DFT results

Within rev-vdW-DF2 on r2SCAN+rVV10 geometries, one Al atom on free-standing monolayer 1T-PtS2 with one S vacancy in the upper face (remark: the same calculation in r2SCAN+rVV10 missed its lab check; may not be converged) is found to have an energy at the penetration transition state, referenced to the free atom of -1.43 eV and a saddle-point energy for permeation through the sheet, relative to an adatom on the pristine sheet of 0.30 eV. Sn single atom + 2 V_S2 (adjacent columns) in free-standing 1H-WS2 monolayer was studied in RPBE on r2SCAN+rVV10 geometries (remark: the same calculation in r2SCAN+rVV10 missed its lab check), where its energy at the penetration transition state, referenced to the free atom equals 1.47 eV and its saddle-point energy for permeation through the sheet, relative to an adatom on the pristine sheet equals 1.94 eV. Within HSE06+rVV10 on r2SCAN+rVV10 geometries, one Cr atom on free-standing graphene with a four-atom vacancy (one C plus its three nearest neighbours removed) whose 6 rim atoms each carry one H (remark: the same calculation in r2SCAN+rVV10 missed its lab check; a lower path may be missing; may not be converged) is found to have an energy at the penetration transition state, referenced to the free atom of -0.90 eV and a saddle-point energy for permeation through the sheet, relative to an adatom on the pristine sheet of -0.65 eV. Within HSE06+rVV10 on r2SCAN+rVV10 geometries, one Sb adatom on freestanding monolayer h-BN with a ring vacancy of six atoms whose 6 edge atoms each bear one H (remark: the same calculation in r2SCAN+rVV10 missed its lab check) is found to have an energy at the penetration transition state, referenced to the free atom of 1.65 eV and a saddle-point energy for permeation through the sheet, relative to an adatom on the pristine sheet of 1.83 eV. Within RPBE on r2SCAN+rVV10 geometries, single Zr atom on free-standing graphene with a six-atom vacancy (one ring removed) whose 6 edge atoms are each terminated by one F (remark: the same calculation in r2SCAN+rVV10 missed its lab check) is found to have an energy at the penetration transition state, referenced to the free atom of -1.42 eV and a saddle-point energy for permeation through the sheet, relative to an adatom on the pristine sheet of -0.03 eV. Within HSE06+rVV10 on r2SCAN+rVV10 geometries, one Sc atom on free-standing monolayer h-BN with a single N vacancy (remark: the same calculation in r2SCAN+rVV10 missed its lab check) is found to have an energy at the penetration transition state, referenced to the free atom of 0.71 eV and a saddle-point energy for permeation through the sheet, relative to an adatom on the pristine sheet of 1.00 eV. an isolated Sn atom on unsupported graphene with a carbon divacancy was studied in RPBE on r2SCAN+rVV10 geometries (remark: the same calculation in r2SCAN+rVV10 missed its lab check; the highest hop lies on one face, not in the crossing), where its energy at the penetration transition state, referenced to the free atom equals -1.12 eV and its saddle-point energy for permeation through the sheet, relative to an adatom on the pristine sheet equals -1.14 eV. S/h-BN (one atom on a pristine free-standing monolayer) was studied in RPBE-D3(0) on r2SCAN+rVV10 geometries (remark: r2SCAN+rVV10 missed the one such barrier measured; bonds of the sheet break open; partly strain, at r2SCAN+rVV10's lattice constant), where its E_TS for permeation (relative to the free atom) equals 5.20 eV. Within rev-vdW-DF2 on r2SCAN+rVV10 geometries, one Sr atom on free-standing pristine monolayer InSe (remark: the same calculation in r2SCAN+rVV10 missed its lab check; may not be converged) is found to have an energy at the penetration transition state, referenced to the free atom of -0.59 eV. Within HSE06+rVV10 on r2SCAN+rVV10 geometries, one Sb atom on free-standing pristine monolayer 1T-PtSe2 (remark: the same calculation in r2SCAN+rVV10 missed its lab check; may not be converged) is found to have an energy at the penetration transition state, referenced to the free atom of 1.03 eV. one Hf atom on free-standing monolayer 1H-MoS2 with O in place of one S of the upper face was studied in r2SCAN+rVV10 (remark: this method missed its lab check), where its energy at the penetration transition state, referenced to the free atom equals -1.72 eV, its relative energy of the pass-through transition state (zero: Hf atom in its bulk) equals 4.97 eV and its saddle-point energy for permeation through the sheet, relative to an adatom on the pristine sheet equals 1.08 eV. one F atom on free-standing monolayer 1H-MoS2 with O in place of one S of the upper face was studied in RPBE-D3(0) on r2SCAN+rVV10 geometries (remark: r2SCAN+rVV10 missed the one such barrier measured; partly strain, at r2SCAN+rVV10's lattice constant), where its E_TS for permeation (relative to the free atom) equals 2.01 eV and its energy relative to ½ F2 (at the transition state for passing through) equals 2.99 eV. one Pt atom on suspended single-layer 1T-HfSe2 with a closest-spaced pair of V_Se, one per face was studied in rev-vdW-DF2 on r2SCAN+rVV10 geometries (remark: the same calculation in r2SCAN+rVV10 missed its lab check; may not be converged; the empty opening is metastable), where its energy at the penetration transition state, referenced to the free atom equals -6.58 eV and its saddle-point energy for permeation through the sheet, relative to an adatom on the pristine sheet equals -1.88 eV. Within RPBE on r2SCAN+rVV10 geometries, single Pd atom on freestanding monolayer 1H-MoS2 with an O_S substitutional defect in the upper face (remark: the same calculation in r2SCAN+rVV10 missed its lab check; the top is a crossing of two electronic states) is found to have an energy at the penetration transition state, referenced to the free atom of 4.25 eV and a saddle-point energy for permeation through the sheet, relative to an adatom on the pristine sheet of 5.78 eV. one iridium atom on an unsupported 1H-WS2 monolayer with two neighbouring sulfur vacancies on the upper side was studied in r2SCAN+rVV10 (remark: this method missed its lab check; the highest hop lies on one face, not in the crossing), where its energy at the penetration transition state, referenced to the free atom equals -1.71 eV, its relative energy of the pass-through transition state (zero: Ir atom in its bulk) equals 5.87 eV and its saddle-point energy for permeation through the sheet, relative to an adatom on the pristine sheet equals 1.10 eV. single Ru atom on freestanding h-BN monolayer with a 21.8° tilt grain boundary of pentagon-heptagon (5-7) pairs containing N-N bonds was studied in HSE06+rVV10 on r2SCAN+rVV10 geometries (remark: the same calculation in r2SCAN+rVV10 missed its lab check; the highest hop lies on one face, not in the crossing), where its energy at the penetration transition state, referenced to the free atom equals 0.61 eV and its saddle-point energy for permeation through the sheet, relative to an adatom on the pristine sheet equals 1.41 eV.